DFT results

ordered Mg0.5Hg0.5Te (I-42d) by DFT-PBEsol (remark: without LO-TO splitting) → top zone-centre optical mode 253 1/cm
ordered Ga0.8Al0.2Sb (I-4) by PET-OMAD-S (machine-learned potential) (remark: without LO-TO splitting) → top zone-centre optical mode 301 1/cm
BiLaO4 (C2/c) by MACE-MPA-0 (machine-learned potential) (remark: without LO-TO splitting) → top zone-centre optical mode 568 1/cm
GaFeMn2 (Fm-3m) by MACE-MPA-0 (machine-learned potential) (remark: without LO-TO splitting) → top zone-centre optical mode 236 1/cm
ScSb3Se4Te2 (Pm) by SevenNet-0+D3(BJ) (machine-learned potential) (remark: without LO-TO splitting) → top zone-centre optical mode 206 1/cm
La3NiSn (P63/mmc) by DFT-PBEsol (remark: without LO-TO splitting) → top zone-centre optical mode 163 1/cm
AgRuTi4 (P4/mmm) by DFT-PBEsol (remark: without LO-TO splitting) → top zone-centre optical mode 333 1/cm
NbHf4C5 (I4/m) by DFT-PBEsol (remark: without LO-TO splitting) → top zone-centre optical mode 642 1/cm
Au2K2Cs (Cmc21) by DFT-PBEsol (remark: without LO-TO splitting) → top zone-centre optical mode 134 1/cm
Sn2BaTe3 (Pmc21) by PET-MAD-S 1.6 (machine-learned potential) (remark: without LO-TO splitting) → top zone-centre optical mode 148 1/cm
Fe3Mn (P63/mmc) by SevenNet-0 (machine-learned potential) (remark: without LO-TO splitting) → top zone-centre optical mode 276 1/cm
CaVAs2O8 (C2/m) by DFT-PBEsol (remark: without LO-TO splitting) → top zone-centre optical mode 907 1/cm
Al2GaB2As5 (R3m) by DFT-PBEsol (remark: without LO-TO splitting) → top zone-centre optical mode 652 1/cm
Al2In3N4As (R3m) by DFT-PBEsol (remark: without LO-TO splitting) → top zone-centre optical mode 711 1/cm
ZnIr3Fe2 (P4/mmm) by DFT-PBEsol (remark: without LO-TO splitting) → top zone-centre optical mode 291 1/cm
Zn2PdTi (F-43m) by PET-MAD-S 1.6 (machine-learned potential) (remark: without LO-TO splitting) → top zone-centre optical mode 242 1/cm